crystal & symmetry & method & remark & formation energy referenced to the Fm$\bar{3}$m phases of LaCrF$_{6}$ and LaCrCl$_{6}$ [meV atom⁻¹] \\
\hline
CrLaCl$_{3}$F$_{3}$ & Fmm2 & optPBE-vdW & doubtful: the cell and its end members may not have kept one structure & -5.700 \\
CrLaCl$_{5}$F & I4mm & r2SCAN & doubtful: the cell and its end members may not have kept one structure & 5.789 \\